DFT results

monoclinic PtCu2Sn8 in C2/m / r²SCAN / unscreened plasma energy of the conduction electrons 4.16 eV / lowest bare plasma energy over all polarisations 3.81 eV / energy of the lowest-lying plasmon 13.56 eV / plasmonic figure of merit −ε′/ε″ at 633 nm 0.48 / solar absorptance of an opaque sample 30 % / daylight transmission at 10 nm thickness 16 %
monoclinic Y4Ni2SnGe4 in C2/m / r²SCAN / g(E_F) 0.41 per eV per atom
rhombohedral Sc3Rh4 in R-3 / r²SCAN / imaginary part of the interband dielectric function at 0.5 eV 75 / imaginary part of the interband dielectric function at 0.75 eV 61 / imaginary part of the interband dielectric function at 1 eV 48 / imaginary part of the interband dielectric function at 1.25 eV 36 / imaginary part of the interband dielectric function at 1.5 eV 30 / imaginary part of the interband dielectric function at 2 eV 16
tetragonal MgIn6Ga in P4/mmm / r²SCAN / lightness in the CIE L*a*b* color space 96 / CIELAB a* (+ red, − green) 0.00 / b* coordinate in CIELAB colour space 0.00 / C*_ab 0.00